Crystal	Space group	Method	Reciprocal of the direction-averaged inverse hole effective mass [m_0]
Ca2OBrI	C2/m, #12	AM05	0.843